DFT results

Compound & Symmetry & System & Functional & Remark & Result \\
\hline
ordered PbSi$_{0.5}$Ge$_{1.5}$ & Cm, no. 8 & under an applied pressure of 2 GPa & r2SCAN & - & lowest zone-centre optic mode frequency (negative when imaginary) 39.21 cm⁻¹ \\
spinel zinc gallate & - & +3% axial strain in the [110] direction & PBEsol & - & lowest zone-centre optic mode frequency (negative when imaginary) 120.2 cm⁻¹ \\
ordered CGe$_{0.5}$Si$_{4.5}$ & P3m1, no. 156 & - & PET-MAD-S 1.6 (machine-learned potential) & - & lowest zone-centre optic mode frequency (negative when imaginary) 70.02 cm⁻¹ \\
intermetallic Ni$_2$CuGa & P4/mmm, no. 123 & [110], [001] shear strain component = +4.5% & HSE06 & - & lowest zone-centre optic mode frequency (negative when imaginary) 146.4 cm⁻¹ \\
HgCd$_2$SSe$_2$ & P3m1, no. 156 & - & r2SCAN & - & lowest zone-centre optic mode frequency (negative when imaginary) 22.12 cm⁻¹ \\
lithium stannate & Cmmm, no. 65 & +2.4% uniaxial deformation along [100], cell otherwise fixed & HSE06 & - & lowest zone-centre optic mode frequency (negative when imaginary) 232.1 cm⁻¹ \\
indium vanadate-V & - & (100)-plane biaxial strain: -1.5% & PBEsol & - & lowest zone-centre optic mode frequency (negative when imaginary) 71.97 cm⁻¹; ⟨ε$_∞$⟩ 6.882; isotropically averaged refractive index n(λ → ∞) 2.623 \\
SnZnSe$_2$ (tin zinc selenide) & R3m, no. 160 & - & vdW-DF2 & - & lowest zone-centre optic mode frequency (negative when imaginary) 28.73 cm⁻¹ \\
CdZn3Se2Te2 & Pm & -2.4% biaxial strain in the (010) plane & PET-MAD-S 1.6 (machine-learned potential) & - & lowest zone-centre optic mode frequency (negative when imaginary) 39.93 cm⁻¹ \\
TaS2 & R-3m & - & r2SCAN+rVV10 & - & lowest zone-centre optic mode frequency (negative when imaginary) 223.3 cm⁻¹ \\
ordered Cs$_{0.25}$Rb$_{0.75}$I$_2$ & Cm, no. 8 & - & PET-OMAD-S (machine-learned potential) & - & lowest zone-centre optic mode frequency (negative when imaginary) 15.44 cm⁻¹ \\
ordered Cd$_{0.5}$Zn$_{0.5}$S$_{0.75}$Te$_{0.25}$ & R3m, no. 160 & - & LDA & - & lowest zone-centre optic mode frequency (negative when imaginary) 22.19 cm⁻¹ \\
intermetallic WPt$_3$ & Pm$\bar{3}$m, no. 221 & using the WNi$_3$ cell parameters & MACE-MPA-0 (machine-learned potential) & - & lowest zone-centre optic mode frequency (negative when imaginary) 190.6 cm⁻¹ \\
Rb2MgCl2Br2 & I4/mmm & - & MACE-MPA-0 (machine-learned potential) & - & lowest zone-centre optic mode frequency (negative when imaginary) 44.95 cm⁻¹ \\
Lu$_4$Cu$_4$O$_4$SSe$_3$ & P4mm, no. 99 & - & PET-OMAD-S (machine-learned potential) & doubtful: it relaxed to a cell whose proportions differ from the given one's by over 8% & lowest zone-centre optic mode frequency (negative when imaginary) 21.70 cm⁻¹ \\
intermetallic MgZnInSn & P3m1, no. 156 & - & PBEsol & - & lowest zone-centre optic mode frequency (negative when imaginary) 74.54 cm⁻¹; ab-plane electron-phonon resistivity at 300 K 28.33 μΩ cm; c-axis resistivity due to electron-phonon scattering at 300 K 18.35 μΩ cm; λ 0.939; mean free path of electrons at 300 K 5.161 nm \\
In$_4$Sb$_3$Bi & P$\bar{4}$3m, no. 215 & - & PBEsol & - & lowest zone-centre optic mode frequency (negative when imaginary) 28.37 cm⁻¹ \\
Lu2PbCl2 & R-3m & - & rVV10 & - & lowest zone-centre optic mode frequency (negative when imaginary) 65.22 cm⁻¹ \\
intermetallic Hf$_2$RhCu$_3$ & P4mm, no. 99 & under an applied pressure of 8 GPa & r2SCAN & - & lowest zone-centre optic mode frequency (negative when imaginary) 82.15 cm⁻¹ \\
SrVO$_2$ (strontium vanadium oxide) & R$\bar{3}$m, no. 166 & using the CaVO$_2$ cell parameters & CHGNet 0.3.0 (machine-learned potential) & - & lowest zone-centre optic mode frequency (negative when imaginary) 139.3 cm⁻¹ \\
Ti6TaAlC4 & P-6m2 & - & PET-MAD-S 1.6 (machine-learned potential) & - & lowest zone-centre optic mode frequency (negative when imaginary) 41.21 cm⁻¹ \\
GeAs$_2$Te$_4$ & R$\bar{3}$m, no. 166 & -1.2% axial strain in the [1$\bar{1}$00] direction & LDA & - & lowest zone-centre optic mode frequency (negative when imaginary) -30.63 cm⁻¹ \\
rutile tin dioxide & P4$_2$/mnm, no. 136 & +0.8% axial strain in the [110] direction & HSE06 & - & lowest zone-centre optic mode frequency (negative when imaginary) 133.1 cm⁻¹ \\
chalcopyrite CuAlS2 & I-42d & +1.5% biaxial strain in the (110) plane & PET-OMAD-S (machine-learned potential) & - & lowest zone-centre optic mode frequency (negative when imaginary) 77.94 cm⁻¹ \\